DFT results

InZr4Te8 [R-3m, No. 166]
functional: r²SCAN
modulus of rigidity: 17 GPa
Young's modulus (Y): 38 GPa